Compound	Space group	Theory	Remark	Energy of mixing ΔE_mix (reference states: Sr₂AgPdAu₈ and Sr₂AgPdNi₈, both in space group P-6m2) [meV atom⁻¹]
Sr2AgPdNi4Au4	C2	WC	doubtful: it includes the strain energy of another functional's geometry	9.406